Simulation summary

Calculations on Ca2GeS4 (Pnma) with DFT-HSE06 yield a calculated least direct gap of 3.73 eV.

With r2SCAN+U, we obtain for FeMoO4 (P-1, #2) a calculated least direct gap of 1.33 eV.

Calculations on Na2PdC4 (C2/m, #12) with HSEsol yield a calculated least direct gap of 2.78 eV, a density of 3.13 g/cm³ and an energy above competing phases of 412 meV/atom.

Calculations on LuSbPo3 (Pnma, #62) with DFT-HSE06 yield a calculated least direct gap of 0.72 eV.

With DFT-r2SCAN, we obtain for CsRbHfO3 (P21/m) a calculated least direct gap of 4.46 eV.

Calculations on Ga2As2H2ICl (P3m1, #156) with HSE06+D3 yield a calculated least direct gap of 1.43 eV, a calculated band gap with spin-orbit coupling of 1.09 eV, a density of 4.24 g/cm³ and an energy above competing phases of 51 meV/atom.

With DFT-HSE06, we obtain for BaPbHf2(BO3)4 (R-3c) a calculated least direct gap of 5.72 eV and a calculated band gap with spin-orbit coupling of 5.09 eV.

With DFT-HSE06, we obtain for NaBa2InTe3 (R3m, #160) a calculated least direct gap of 2.18 eV and a calculated band gap with spin-orbit coupling of 1.67 eV.